Q: What does HSE06 give for YMn3Ga9 [C2/m] (+3% uniaxial strain along [001], other dimensions held)?
A: The density of states within about 0.4 eV of the Fermi level is 0.322 states/eV per atom, the spin polarisation near the Fermi level is -23.89 % and the largest spin moment on one atom is 3.643 μB.

Task: estimate the LDA result for tetragonal Ba₂AgAuTe₂F₂ [P4̄m2].
Answer: hole mass (harmonic mean over directions) 0.384 m_e